DFT results

With r2SCAN, we obtain for ordered YMg₁.₅Zn₁.₅ (No. 160) a CIELAB lightness L* of 77, a color coordinate a* of -3, a CIELAB b* of -7 and a chroma in the CIE L*a*b* colour space of 7.

Calculations on MgSn₃Te₄ (No. 123) with r2SCAN+rVV10 yield a C_abs/V of a small sphere in water (400–700 nm) of 11 μm²/μm³ and a C_abs/V of a small sphere in water (700–1350 nm) of 1.8 μm²/μm³.